Calculated properties

Pb6S5Se [#12], [100] axis strained uniaxially by +0.8% by r2SCAN → volume per atom 27 Å3/atom